a-SiO2 surface, OH coverage 4.1 nm⁻², reaction O-Si(nPr)Cl2* + H2O → O-Si(nPr)Cl(OH)* + HCl (co-reactant's ligand exchange; following O-H* + Si(nPr)Cl3 → O-Si(nPr)Cl2* + HCl; the grafted Si is bonded to one O of the surface), 1.45 nm² simulation cell by RPBE//r2SCAN+rVV10 (remark: not checked against measurements; one patch of a glass that a learned potential made) → E_ads before reaction (negative = bound) -0.06 eV, reaction energy from separated reactants to separated products -0.06 eV, ΔE_rxn from the separated reactants to the adsorbed products, prior to desorption -0.03 eV, desorption energy of the volatile product -0.03 eV
Si(100)-(2×1):Br with one Br on each dimer atom, etch step (*Si)2(*SiBr)SiBr + Br2(g) → (*Si)(*SiBr)SiBr2 + *SiBr (Br2 breaking the Si-Si back bond), in-plane supercell area: 1.18 nm2 by r2SCAN+rVV10 (remark: not checked against measurements) → E_ads before reaction (negative = bound) -0.24 eV, reaction energy relative to the separated reactants -0.07 eV